Computed values

DFT-HSE06 gives intermetallic SrAg<sub>4</sub>Zn (space group P-6m2) (+3% biaxial strain parallel to (0001), zero out-of-plane strain) a calculated energy gap of 0.0 eV.
r²SCAN+rVV10 predicts that intermetallic Pt<sub>4</sub>CoAl<sub>5</sub> (space group P4/mmm) (using the Rh<sub>4</sub>CoAl<sub>5</sub> cell parameters) has a density of electronic states g(E) within roughly 0.2 eV on either side of the Fermi level of 0.299 states/eV per atom, a spin polarization P close to the Fermi level of 9.08 % and a largest atomic spin magnetic moment of 0.960 μ_B.
SevenNet-0 (machine-learned potential) gives Nb3GaC2 (space group P63/mmc) a cell volume per atom of 14 Å3/atom.
DFT-r2SCAN gives ErIrSi3 (space group I4mm) (-0.8% uniaxial strain along [001]) a cell volume per atom of 17 Å3/atom.
MN12-SX gives SO3 (space group Ama2) a calculated energy gap of 7.5 eV.
DFT-HSE06 predicts that GeAt<sub>2</sub> (space group P6<sub>3</sub>mc) has a calculated energy gap of 1.8 eV.
DFT-r2SCAN predicts that ZnCd<sub>6</sub>S<sub>2</sub>Se<sub>5</sub> (space group R3m) (-1.2% isotropic strain within the (0001) plane) has an ε<sub>⊥</sub> (normal to the (0001) plane) of 1.041 %.
DFT-r2SCAN gives the titanium lead oxide Ti<sub>3</sub>PbO (space group Pm-3m) a magnetic moment of 0.8 Bohr magnetons per atom.
DFT-HSE06 gives intermetallic Sc<sub>4</sub>ZrCd<sub>5</sub> (space group P4/mmm) a cell volume per atom of 22 Å3/atom.
DFT-PBEsol predicts that the yttrium indium aluminum nitride YInAl<sub>2</sub>N<sub>4</sub> (space group C2/m) has a Hill-averaged shear modulus G<sub>H</sub> of 121.6 GPa, a Young's modulus E in the Hill approximation of 304.0 GPa, a Poisson's ratio (Voigt–Reuss–Hill average) of 0.250, a longitudinal wave velocity of the polycrystalline aggregate of 7.793 km s⁻¹ and a S-wave velocity of the polycrystalline material of 4.498 km s⁻¹.
DFT-HSE06 predicts that Au2NiIn (space group I4/mmm) has a calculated energy gap of 0.0 eV.
r²SCAN+D3(BJ)-ATM gives the zirconium selenide Zr<sub>3</sub>Se<sub>2</sub> (space group I4/mmm) (under 4.5 GPa pressure) a density of electronic states g(E) within roughly 0.2 eV on either side of the Fermi level of 0.357 states/eV per atom.
DFT-r2SCAN gives chalcopyrite AlCuS<sub>2</sub> (+2% isotropic strain within the (110) plane) an a of 5.307 Å, a c of 10.68 Å, a calculated density of 3.418 g cm⁻³, a mean NN distance of 2.283 Å, a shortest Cu–neighbor distance in the first coordination shell of 2.321 Å and a longest Cu–neighbour distance in the first coordination sphere of 2.337 Å. In the lab, unstrained AlCuS2 (chalcopyrite, I-42d) shows a = 5.31 Å (X-ray diffraction) and a density of 3.47 g/cm³.
DFT (LDA) predicts that the vanadium nitride V<sub>4</sub>N (space group Pm-3m) has a frequency of the lowest Γ-point optical mode (negative values denote imaginary frequencies) of 189.8 cm^-1.
DFT-PBEsol gives Ti2MoAl3 (space group Cmmm) a calculated energy gap of 0.0 eV.
HSE06+D3 predicts that C<sub>7</sub>H<sub>8</sub>O<sub>2</sub>Se (space group P-1) has a calculated minimum direct band gap of 3.493 eV.
CHGNet 0.3.0 (machine-learned potential) predicts that the aluminum indium bismuth selenide AlInBi<sub>4</sub>Se<sub>8</sub> (space group P2/m) (uniaxial [100] strain of +2%, laterally clamped) has an elastic strain energy of 2.315 meV atom⁻¹ and a σ<sub>uniaxial</sub> (tensile > 0) of 1.229 GPa.
OFR2 predicts that In<sub>2</sub>B<sub>2</sub>As<sub>3</sub>Sb (space group Fmm2) (under 2 GPa pressure) has a density of electronic states g(E) within roughly 0.2 eV on either side of the Fermi level of 0.054 states/eV per atom.
SevenNet-0 (machine-learned potential) predicts that the calcium manganese fluoride CaMnF<sub>6</sub> (space group Fm-3m) has a cell volume per atom of 17 Å3/atom.
DFT-PBEsol predicts that Mg<sub>6</sub>Te<sub>5</sub>Se (space group C2/m) has a heat of formation of -0.9 eV/atom.
DFT-r2SCAN predicts that Ti8Fe6IrPt (space group I4/mmm) has a bulk modulus B of 209 GPa.
DFT-r2SCAN gives La2Y3LuO9 (space group P3m1) (+1.6% biaxial strain in the (10-10) plane, other dimensions held) a calculated energy gap of 4.5 eV.
DFT-r2SCAN gives BaAgAuSiTe3Se (space group P1) a cell volume per atom of 32 Å3/atom.
DFT-PBEsol gives Ag<sub>2</sub>CaGeO<sub>4</sub> (space group I222) (using the SrAg<sub>2</sub>GeO<sub>4</sub> cell parameters) an optical reflectivity at a wavelength of 589 nm of 17.68 %, a 589 nm refractive index of 2.404, an extinction coefficient κ (λ = 589 nm) of 0.306, a 193 nm refractive index of 1.822 and an extinction coefficient κ (λ = 193 nm) of 0.979.